Calculated properties

- BaCl8Cs6(110) in Fm-3m, no. 225: r2SCAN surface energy 0.23 J/m2
- SSc2Si in I4_1/amd, no. 141, temperature: 300, grain: 20, mass of: Si, mass: 128.0: Boltzmann equation in r2SCAN+rVV10, with Si's mass set to 128 mean width of the phonons, as a share of their frequency, at 300 K by the Boltzmann equation in r2SCAN, with one element's mass changed 0.51 %, share of the lattice thermal conductivity that is tunnelling between modes at 300 K by the Boltzmann equation in r2SCAN, with one element's mass changed 0.87 %, share of the heat-carrying phonons' scattering that is by four-phonon collisions at 300 K by the Boltzmann equation in r2SCAN, with one element's mass changed 6.2 %, free path beyond which half of the heat is carried at 300 K by the Boltzmann equation in r2SCAN, with one element's mass changed 63.3 nm
- As2BaCa2O8 in R-3, no. 148: DD-RSH-CAM with spin-orbit coupling calculated band gap 7.98 eV
- Mo3Zn3N in Fd-3m: Boltzmann equation in r2SCAN (remark: without scattering by electrons; metallic, and in good metals electrons carry most of the heat; the lattice part leaves out scattering by electrons, so may be too high) ratio of the best direction's lattice thermal conductivity to the worst's at 300 K by the Boltzmann equation in r2SCAN 1.00, lattice thermal conductivity in its worst direction at 300 K by the Boltzmann equation in r2SCAN 8.92 W/(m K), mean lattice thermal conductivity at 300 K by the Boltzmann equation in r2SCAN 8.92 W/(m K), mean lattice thermal conductivity in r2SCAN at 300 K in grains of 20 nm 3.07 W/(m K)
- C3La2N6 in C2/m, no. 12: HSE06 net moment 0.00 μB/atom
- Cu6Fe2S12Sn3Zn(106) in I-4, no. 82: r2SCAN (remark: may be polar) surface energy 0.51 J/m2
- ordered Bi2Te2.5S0.5 in Cm, no. 8: r2SCAN+rVV10 (remark: with spin-orbit coupling) energy above competing phases 31 meV/atom
- perovskite LaO3Pd: linear response in r2SCAN electron-phonon coupling λ in r2SCAN, with any correction for spin-orbit coupling 0.98
- Ag2HgS2SnTe2 in C2, no. 5: HSE06 calculated band gap 0.58 eV
- AlCu2Sc in Fm-3m, no. 225: G0W0 from r2SCAN lifetime of electrons at 2 eV by G0W0 11.2 fs, inelastic mean free path of electrons at 2 eV by G0W0 4.5 nm, inelastic mean free path of electrons at 5 eV by G0W0 0.9 nm, lifetime of holes at 2 eV by G0W0 6.2 fs, inelastic mean free path of holes at 2 eV by G0W0 3.3 nm
- AgCu2SbS4 in I-4, (211) surface: r2SCAN+rVV10 surface energy 0.50 J/m2
- LaNiSi2 in Cmcm, no. 63: r2SCAN least Grüneisen parameter of a zone-centre line above 50 cm⁻¹ 1.06, highest zone-centre line's Grüneisen parameter 1.99, highest zone-centre line's slope with pressure 6.34 cm⁻¹ per GPa, highest vibration at Γ, without the longitudinal shift 363 cm⁻¹, highest Raman-active line's slope with pressure 6.34 cm⁻¹ per GPa, bulk modulus under hydrostatic pressure 114 GPa
- Cd4P3Rb(10-14) in R-3m, no. 166: r2SCAN surface energy 0.37 J/m2
- Ga4GeSb2Se in I-42m, no. 121: HSE06 calculated band gap 0.65 eV
- GeNi3Y4 in Pmm2, no. 25: G0W0 from r2SCAN lifetime of electrons at 2 eV by G0W0 3.6 fs, inelastic mean free path of electrons at 2 eV by G0W0 1.2 nm, inelastic mean free path of electrons at 5 eV by G0W0 0.3 nm, lifetime of holes at 2 eV by G0W0 4.3 fs, inelastic mean free path of holes at 2 eV by G0W0 0.4 nm
- Au2Si2Y in I4/mmm, no. 139: r2SCAN net moment 0.00 μB/atom